rev-vdW-DF2//r²SCAN+rVV10 predicts that MoCl5 adsorbed on a full inhibitor layer of HCOOH (bound by HCOOH + OH* → CHO2* + H2O; 4.1 per nm²), less one molecule per cell, on a-SiO₂ (4.1 OH/nm²) (1.45 nm² cell) (remark: not checked against measurements; one patch of a glass that a learned potential made; the slab has a lower form) has an adsorption energy for molecular (undissociated) adsorption, negative if favorable of -0.80 eV.